Simulation summary

LDA run on trigonal ordered MoS₀.₅Se₁.₅ [No. 156], biaxially strained by +2% in the (0001) plane, cell otherwise fixed finished: theoretical lowest direct bandgap = 0.929 eV
rev-vdW-DF2 run on SnGeSSe [Pmc21] finished: theoretical electronic band gap = 0.79 eV